Calculated properties

When LiCu2Ge (Fm-3m) is calculated with GGA-PBEsol (remark: not checked against measurements), the ρ₀λ figure of merit in the constant-mean-free-path approximation is 9.22 ×10⁻¹⁶ Ω m².
When SrSnP (P4/nmm) (r2SCAN-optimized geometry) is calculated with r²SCAN (remark: without dispersion, so weakly bound layers or chains may lie too far apart), the a-axis ρ₀λ figure of merit in the constant-mean-free-path approximation is 19.7 ×10⁻¹⁶ Ω m², the product of bulk resistivity and electron mean free path for current along c, with constant mean free path is 85.2 ×10⁻¹⁶ Ω m² and the resistivity times electron mean free path (same λ for all states, from the directional mean of the conductivity) is 26.5 ×10⁻¹⁶ Ω m².
We ran LAK on B2 RuGa (r2SCAN-optimized geometry) and found that its ρ₀λ figure of merit in the constant-mean-free-path approximation is 5.87 ×10⁻¹⁶ Ω m².
We ran r²SCAN on B19 MoIr (Pmma) (r²SCAN geometry, b < a < c setting) and found that its a-axis ρ₀λ figure of merit in the constant-mean-free-path approximation is 6.41 ×10⁻¹⁶ Ω m², its product of bulk resistivity and electron mean free path for current along b, with constant mean free path is 6.12 ×10⁻¹⁶ Ω m², its product of bulk resistivity and electron mean free path for current along c, with constant mean free path is 8.36 ×10⁻¹⁶ Ω m² and its resistivity times electron mean free path (same λ for all states, from the directional mean of the conductivity) is 6.84 ×10⁻¹⁶ Ω m².